Calculated properties

CoRh [P-6m2, No. 187] by DFT (PBEsol) (remark: doubtful) -> electronic density of states near the Fermi level (within about 0.2 eV) 1.088 states/eV per atom
NiPtCoMn, slab model of the (110) surface, about 8 Å thick (on the ordered crystal's own axes), with Cu for the outermost Mn by DFT (r2SCAN) -> electronic density of states near the Fermi level (within about 0.2 eV) 0.723 states/eV per atom, DOS spin polarization near E_F -53.22 %, highest spin moment of any atom 3.603 Bohr magnetons